Simulation summary

## PtAl2 (Fm-3m, #225), carbon diffusing interstitially, in its equilibrium configuration C kicks out a host Pt atom and occupies its site
r²SCAN+rVV10 + harmonic transition-state theory on rescaled r²SCAN geometries and vibrations results
remark: not checked against measurements; the lowest interstitial has a host atom off its site, which may take a high barrier to reach; in the undisturbed crystal it would dissolve less, bind to vacancies more strongly and perhaps move faster
log10 of the diffusivity in m²/s (100 °C): -29.4
log10 of the diffusivity in m²/s (400 °C): -19.6
log10 of the diffusivity in m²/s (800 °C): -15.0
activation energy of diffusion (Arrhenius slope at 400 °C): 1.64 eV
log10 of the diffusion prefactor D0 in m²/s (400 °C): -7.3

## W (Pm-3n, #223), vacancy-trapped chlorine, most stable inequivalent W site, Cl coordinated by 8 W, vacancy formation included, Cl from HCl releasing H2
RPBE on rescaled r²SCAN geometries results
remark: not checked against measurements
solution energy (without zero-point energy): 5.62 eV
solution energy (with zero-point energy from r2SCAN): 5.61 eV

## α-Al2O3 (R-3c), Si on Al's site next to Y on Al's site, charge -1, atom: Y with 6 O at 2.15 to 2.22 Å and 1 Si at 2.61 Å, part of the defect
PBEsol ΔSCF on r²SCAN geometries results
remark: such values missed their lab check, which had only other elements
core-level Y 3d binding-energy shift (relative to Y on Al's site at charge 0): -2.13 eV

## the reaction Al(CH3)2BrCl* → Al(CH3)2Cl* + Br* on Al-terminated D023-ZrAl3(110)
harmonic transition-state theory on optB88-vdW//rev-vdW-DF2 results
remark: the same calculation in rev-vdW-DF2 missed its lab check on barriers; DFT didn't follow the whole path
log10 of the forward rate constant in s⁻¹ (200 °C): 7.6
log10 of the forward rate constant in s⁻¹ (300 °C): 8.5
log10 of the forward rate constant in s⁻¹ (400 °C): 9.1
log10 of the backward rate constant in s⁻¹ (300 °C, per site at unit coverages): 6.0

## HfC (Fm-3m), Ir migration by the vacancy mechanism, on C's site, paired with a vacancy of C, rich limits set by the pure elements or spontaneous vacancies, ignoring other compounds
RPBE on r²SCAN geometries results
remark: the same calculation in r2SCAN missed its lab check; diffusion in real samples may be far faster
activation energy of diffusion with equilibrium vacancies (Hf-rich): 2.73 eV
activation energy of diffusion with equilibrium vacancies (C-rich): 3.85 eV

## cell of 16 CaO formula units in the NaCl structure with 1 Zn substituting for Ca, stress-free, space group Im-3m, pseudocubic axes a ≤ b ≤ c, single domain at 0 K and fixed strain
DFT-PBEsol results
remark: the same calculation in r2SCAN+rVV10 missed its lab check; a very soft mode makes the permittivity uncertain along one axis; functionals give different space groups
mean static permittivity: 83.9
static permittivity along a: 83.9
static permittivity along b: 83.9
static permittivity along c: 83.9

## TiO2(101) (anatase, clean surface), Cl atom (bonded to Ta, and to Ti of the surface; one of 2 alike) of intact adsorbed TaCl5, adsorption density 0.86 nm⁻²
r²SCAN ΔSCF on r²SCAN+rVV10 geometries results
remark: its lab check passed, but had no case like this
core-level Cl 2p3/2 binding energy (from the vacuum level of the adsorbate-free surface, calibrated to one measured line): 203.98 eV

## Fe-doped 2H-MoSe2 (P63/mmc) with 4.17% of Mo sites substituted (6.7×10²⁰ cm⁻³), bulk, neutral dopants in a periodic supercell, pristine r2SCAN+rVV10 lattice constants, C2v site symmetry, SOC neglected
r²SCAN on r²SCAN+rVV10 geometries results
remark: not checked against measurements; another form is close in energy, and other methods may prefer it
magnetic moment per dopant: 2 μB
magnetic moment on Fe: 1.87 μB
magnetic moment on Fe's neighbors: -0.19 μB